{"compound": "Ru", "space_group": "P63/mmc", "system": "in compression along [2-1-10], other stresses relaxed", "method": "DFT (r2SCAN)", "true stress in compression at 0.8% strain [GPa]": 4.23, "true stress in compression at 2% strain [GPa]": 11.2, "true stress in compression at 4% strain [GPa]": 24.8, "true stress in compression at 6% strain [GPa]": 40.4, "true stress in compression at 8% strain [GPa]": 58.0, "true stress in compression at 10% strain [GPa]": 77.5}